Calculated properties

PBEsol + SOC predicts that intermetallic SrAu5 (P6/mmm) has a phonon energy at which the cumulative resistivity at 77 K reaches 50% of its total of 6.3 meV.